{"compound": "monoclinic ordered SbGaS0.5Se2.5", "space_group": "No. 8", "method": "r2SCAN+D3(BJ)", "formation energy from the elements [eV/atom]": -0.42}
{"compound": "tetragonal Ti5Ru4Rh", "space_group": "No. 123", "method": "GGA-PBEsol", "formation energy from the elements [eV/atom]": -0.76}
{"compound": "Ta2MoCo", "space_group": "P4/mmm", "method": "r²SCAN", "formation energy from the elements [eV/atom]": -0.09}
{"compound": "monoclinic In6PSb5", "space_group": "No. 5", "method": "SevenNet-0+D3(BJ) (machine-learned potential)", "formation energy from the elements [eV/atom]": -0.04}
{"compound": "monoclinic PtNi3Si4", "space_group": "No. 11", "method": "GGA-PBEsol", "formation energy from the elements [eV/atom]": -0.62}
{"compound": "orthorhombic Ru3CuAl8", "space_group": "No. 71", "method": "HSE", "remark": "doubtful: it includes the strain energy of another functional's geometry", "formation energy from the elements [eV/atom]": -0.65}
{"compound": "orthorhombic AgInS2 (AIS)", "space_group": "No. 31", "method": "PET-OMat-S (machine-learned potential)", "formation energy from the elements [eV/atom]": -0.38}
{"compound": "Pd4Pt4SiGe3", "space_group": "I4mm", "method": "SOGGA", "formation energy from the elements [eV/atom]": -0.55}